Computed values

Crystal & System & Functional & Remark & Calculated gap between the highest occupied and lowest unoccupied levels of the unreacted thin slab (surface states included) [eV] \\
\hline
hydroxylated α-cristobalite SiO2(101) (single silanols, 4.9 OH/nm²) & reaction Al-O-H* + Zr(NMe2)4 → Al-O-Zr(NMe2)3* + HNMe2 (next cycle's ligand exchange; following O-H* + AlMe3 → O-AlMe2* + CH4 and then O-AlMe2* + H2O → O-AlMe(OH)* + CH4 and then O-AlMe(OH)* + H2O → O-Al(OH)2* + CH4; the grafted Al is bonded to one O and one OH of the surface), 1.63 nm² cell & r2SCAN+rVV10 & the starting surface has a lower form & 6.17 \\